First-principles data

Mg2TiIr5B2 [P4/mbm], Ta substituting for Ti, 1 in 4 by r2SCAN+SOC (remark: doubtful: it includes the strain energy of another functional's geometry) -> ΔE<sub>sub</sub> 0.58 eV
K<sub>2</sub>Cr<sub>2</sub>O<sub>7</sub> (bichromate of potash) [#15], S-for-Cr substitution, 1/8 substitution by PBEsol -> ΔE<sub>sub</sub> 1.00 eV